- monoclinic HfO2 (space group P21/c), Si on Hf's site next to Y on Hf's site, charge 0, spin 1/2, about C1 symmetry, nucleus: O with 3 Hf at 2.05 to 2.13 Å, 2.72 Å from the atom with the most spin: DD-PBE0 on HSE06 geometries (remark: a lower, rearranged state exists) isotropic ¹⁷O hyperfine coupling a -3.60 MHz, axial ¹⁷O hyperfine coupling b (A∥ = a + 2b) -2.94 MHz, quadrupole coupling eQVzz/h of ¹⁷O -0.70 MHz, net spin on the atom (in its Voronoi cell) 0.016 electrons